1. NiSn [Cmcm]: DFT-r2SCAN density 9.12 g cm⁻³, formation energy ΔE<sub>cp</sub> relative to the most competing phases 112 meV per atom, cohesion energy 4.05 eV atom⁻¹, N(E<sub>F</sub>) 0.46 per eV per atom
2. YBiAsCl<sub>3</sub> [P-3]: r2SCAN+rVV10 density 4.24 g cm⁻³, formation energy ΔE<sub>cp</sub> relative to the most competing phases 74 meV per atom, cohesion energy 4.06 eV atom⁻¹
3. Ni<sub>26</sub>Bi<sub>15</sub>S<sub>16</sub> [Pm]: DFT-r2SCAN density 8.39 g cm⁻³, formation energy ΔE<sub>cp</sub> relative to the most competing phases 31 meV per atom, cohesion energy 3.83 eV atom⁻¹, N(E<sub>F</sub>) 0.33 per eV per atom
4. Ta<sub>3</sub>Nb<sub>2</sub>O<sub>11</sub>F<sub>2</sub> [Amm2]: r2SCAN+D4 density 6.60 g cm⁻³, formation energy ΔE<sub>cp</sub> relative to the most competing phases 76 meV per atom, N(E<sub>F</sub>) 0.19 per eV per atom